DFT results

## lithium hexafluoroplumbate(IV) (Li₂PbF₆) in P321
DFT-r2SCAN results
D_calc: 5.234 g/cc
average nearest-neighbour interatomic distance: 1.997 Å
cell length a: 8.895 Å
cell length c: 4.655 Å
Pb-site bond length averaged over the 6 nearest neighbours: 2.076 Å

## La₃Fe₂O₃P₂ in I4/mmm
DFT-r2SCAN results
DOS within ~0.2 eV of EF: 0.355 states/eV per atom

## Ti3NbSi2 in Cmcm
PET-OMat-S (machine-learned potential) results
V/N: 15.8 A^3/atom

## manganese aluminum (MnAl) in P4/mmm, -2.25% uniaxial deformation along [001], cell otherwise fixed
MACE-MPA-0 (machine-learned potential) results
strain-induced change in total energy: 4.159 meV per atom
uniaxial stress σ (positive in tension): -4.336 GPa

## MgCd₂Ni₂O₅ in Cm
DFT-HSE06 results
E_f: -1.34 eV atom⁻¹

## Cs₄Au₂SbP in Amm2
DFT-PBEsol results
minimum optical phonon frequency ω_min at the Γ point (imaginary modes negative): 27.68 cm⁻¹

## cobalt tetraborate (CoB₄O₇) in Cmcm, antiferromagnetic order between adjacent (001) planes
r2SCANh results
calculated minimum direct band gap: 3.962 eV
largest single-site spin moment (m_max): 2.746 μ_B

## PbHfS₃ in R3̄, fixed BaHfS₃ cell
DFT (LDA) results
calculated minimum direct band gap: 1.754 eV